Computed values

With PET-MAD-S 1.6 (machine-learned potential), we obtain for TaW2Mo3 in Pm (+0.75% uniaxial strain along [100]) an E$_{strain}$ of 0.693 meV per atom and a longitudinal stress in uniaxial tension (+) or compression (−) of 1.808 GPa.

Calculations on tetragonal Ge$_{3}$Si in P$\bar{4}$m2, no. 115 (+2% axial strain in the [001] direction) with rev-vdW-DF2 yield an E$_{strain}$ of 2.724 meV per atom and a longitudinal stress in uniaxial tension (+) or compression (−) of 1.918 GPa.

Calculations on tetragonal InBP$_{2}$ in P$\bar{4}$m2, no. 115 (under biaxial strain of +2% in the (001) plane) with SevenNet-0 (machine-learned potential) yield an E$_{strain}$ of 1.904 meV per atom and a half-trace of the in-plane stress tensor (compression negative) of 1.067 GPa.

Calculations on hexagonal TaNbC$_{2}$ in P$\bar{6}$, no. 174 (+2.25% [0001] uniaxial strain, lateral dimensions fixed) with PET-OMat-S (machine-learned potential) yield an E$_{strain}$ of 10.78 meV per atom and a longitudinal stress in uniaxial tension (+) or compression (−) of 12.06 GPa.